{"compound": "CuLiK4AsSb", "space_group": "Cm", "method": "GGA-PBEsol", "remark": "doubtful", "mean electronic dielectric constant ε_∞": 6.663, "long-wavelength index of refraction (isotropic average)": 2.581}
{"compound": "ordered Li2SiTe0.5Se2S0.5", "space_group": "Cm", "method": "GGA-PBEsol", "mean electronic dielectric constant ε_∞": 5.483, "long-wavelength index of refraction (isotropic average)": 2.342}
{"compound": "Li2TeF6", "space_group": "P312", "method": "GGA-PBEsol", "mean electronic dielectric constant ε_∞": 2.638, "long-wavelength index of refraction (isotropic average)": 1.624, "optical anisotropy Δn (n_e − n_o)": -0.067}
{"compound": "SrSiV2O8", "space_group": "P-3", "method": "GGA-PBEsol", "mean electronic dielectric constant ε_∞": 3.853, "long-wavelength index of refraction (isotropic average)": 1.963, "optical anisotropy Δn (n_e − n_o)": -0.101}